Crystal; Symmetry; Case; Theory; Calculated band gap [eV]
In1 N1 O1 Zn1; Pmc21; -; r2SCAN+D3(BJ); 0.20
NaAlH4 (sodium aluminium hydride); I41/a; (101) face, d_slab = 9.0 Å; HISS; 6.04
Pd4 Sb4 Ti1 Zr2; I-42m; -; HSE; 0.81
Hf2Se (dihafnium selenide); P63/mmc; (10-10) face, d_slab = 11.8 Å; optB88-vdW; 0.00